Calculated properties

r2SCAN+D3(BJ) predicts that In2S2BrI [Pmm2] has a heat of formation of -0.9 eV/atom.
RPA@PBEsol gives FePd5 [P-62m] (remark: doubtful: it includes the strain energy of another functional's geometry) a heat of formation of -0.1 eV/atom.
PET-OMat-S (machine-learned potential) predicts that HfZr2TaN4 [P3m1] has a heat of formation of -1.6 eV/atom.
DFT (r2SCAN) predicts that Ga2AlPSb2 [Imm2] has a heat of formation of -0.3 eV/atom.
DFT-PBEsol predicts that La2Ru4SiGe3N2 [Amm2] has a heat of formation of -0.6 eV/atom.
PET-OMat-S (machine-learned potential) predicts that ordered SrS0.25Se0.75 [Cmmm] has a heat of formation of -2.1 eV/atom.
SG4 gives MgZnSn2P3Sb [P1] a heat of formation of -0.1 eV/atom.
DFT-PBEsol predicts that CsRbCdZnF6 [F-43m] has a heat of formation of -2.5 eV/atom.
BEEF-vdW predicts that In4GaAsBi4 [R3m] (remark: doubtful: it includes the strain energy of another functional's geometry) has a heat of formation of 0.0 eV/atom.
DFT (LDA) gives ordered Ba0.5Sr0.5Mg [P4/mmm] a heat of formation of -0.1 eV/atom.
N12 predicts that HfAu4Zn3 [P4/mmm] has a heat of formation of -0.3 eV/atom.
In the lab, Nb2C (α, orthorhombic) shows a formation enthalpy of -186.3 kJ/mol. AM05 gives β-Nb2C [P-31m] (remark: doubtful: it includes the strain energy of another functional's geometry) a heat of formation of -0.6 eV/atom.
DFT-PBEsol predicts that Al4BAs3P2 [R3m] has a heat of formation of -0.3 eV/atom.
vdW-DF-cx gives Cs2BiOF5 [I4mm] a heat of formation of -2.3 eV/atom.
DFT (r2SCAN) predicts that Sr2EuAl [P4mm] has a heat of formation of -0.1 eV/atom.
DFT-PBEsol predicts that InSnSb [F-43m] has a heat of formation of 0.2 eV/atom.
r2SCAN-L predicts that AgRhS2 [R-3m] has a heat of formation of -0.5 eV/atom.
DFT (LDA) gives CuPdSn8 [C222] a heat of formation of -0.2 eV/atom.
r2SCAN+D3(BJ) gives LaYCu2O6 [R32] a heat of formation of -2.3 eV/atom.
DFT (r2SCAN) gives Rb2Na2TiTe4 [C222] a heat of formation of -1.1 eV/atom.
rVV10 predicts that ordered TiS1.5Te0.5 [P3m1] has a heat of formation of -1.2 eV/atom.
DFT (r2SCAN) predicts that Rh6Cu3SnSi2 [Immm] has a heat of formation of -0.5 eV/atom.
DFT-PBEsol predicts that calcium ferrite-type SrSc2O4 has a heat of formation of -3.4 eV/atom.
TM gives Zr3MoRu2 [P4/mmm] a heat of formation of -0.4 eV/atom.
PET-OMAD-S (machine-learned potential) gives Sc3In2YN6 [P-3m1] a heat of formation of -1.3 eV/atom.
PET-OMat-S (machine-learned potential) gives Hg2Cd2S3Se [P3m1] a heat of formation of -0.4 eV/atom.
DFT-PBEsol gives In5Zn [C2/m] a heat of formation of 0.1 eV/atom.
hybrid DFT (HSE06) gives AgZnNO4 [I-4] a heat of formation of -0.3 eV/atom.
OFR2 gives NbRh2Al3 [P4/mmm] a heat of formation of -0.8 eV/atom.
LAK predicts that TlAlO2 [P6_3/mmc] has a heat of formation of -2.1 eV/atom.
optB88-vdW predicts that Pt4AgTi5 [Pmmm] (remark: doubtful: it includes the strain energy of another functional's geometry) has a heat of formation of -0.7 eV/atom.
r2SCAN+SOC predicts that Ca6MgCd3Al2 [I4mm] has a heat of formation of -0.3 eV/atom.